Formula & Space group & Method & Remark & Highest Γ-point phonon frequency [cm^-1] \\
\hline
CsBiSSe & R3m & PET-OMat-S (machine-learned potential) & without LO-TO splitting & 210 \\
Na2PtO3 & C2/m & GGA-PBEsol & without LO-TO splitting & 570 \\
W$_5$Ni & Cmmm & GGA-PBEsol & without LO-TO splitting & 218 \\
Ni$_3$CuAl$_3$ & R3m & EAM (force field) & doubtful: it relaxed to a cell whose proportions differ from the given one's by over 8%; without LO-TO splitting & 298 \\